formula	functional	remark	result
gas-phase reaction [Ti(vinyl)4]2 → 2 Ti(vinyl)4	ωB97M(2)//PBE0-D3(BJ)	not checked against measurements	ΔH_298K of dissociation 63.0 kJ/mol
gas-phase reaction [BFCl2]2 → 2 BFCl2	ωB97M-V//PBE0-D3(BJ)	not checked against measurements; the dimer is a loose pair	ΔH_298K of dissociation 7.3 kJ/mol; ΔG (298 K, 1 bar) -34 kJ/mol; ΔG (500 K, 1 bar) -67 kJ/mol; ΔG (700 K, 1 bar) -100 kJ/mol
gas-phase reaction [In(OtBu)3]2 → 2 In(OtBu)3	ωB97M-V//PBE0-D3(BJ)	not checked against measurements	ΔH_298K of dissociation 248.1 kJ/mol; ΔG (298 K, 1 bar) 181 kJ/mol; ΔG (500 K, 1 bar) 135 kJ/mol; ΔG (700 K, 1 bar) 89 kJ/mol
the gas-phase reaction [WEt5]2 → 2 WEt5	ωB97M-V//PBE0-D3(BJ)	not checked against measurements; spin-contaminated; a ground state's spin is unsure; the dimer is a loose pair	ΔH_298K of dissociation 26.9 kJ/mol; ΔG (298 K, 1 bar) -47 kJ/mol; ΔG (500 K, 1 bar) -99 kJ/mol; ΔG (700 K, 1 bar) -149 kJ/mol
gas-phase reaction Nb2Br10 → 2 NbBr5	r²SCAN+rVV10//PBE0-D3(BJ)	not checked against measurements	dissociation enthalpy (T = 298 K) 50.0 kJ/mol
the gas-phase reaction Hf2F8 → 2 HfF4	r²SCAN+rVV10//PBE0-D3(BJ)	not checked against measurements	dissociation enthalpy (T = 298 K) 102.8 kJ/mol
gas-phase reaction [AlMe2(vinyl)]2 → 2 AlMe2(vinyl)	ωB97M-V//PBE0-D3(BJ)	not checked against measurements	ΔH_298K of dissociation 114.1 kJ/mol; ΔG (298 K, 1 bar) 48 kJ/mol; ΔG (500 K, 1 bar) 5 kJ/mol; ΔG (700 K, 1 bar) -35 kJ/mol
gas-phase reaction [Zn(SiH3)2]2 → 2 Zn(SiH3)2	CCSD(T)//PBE0-D3(BJ)	not checked against measurements	ΔH_298K of dissociation 37.0 kJ/mol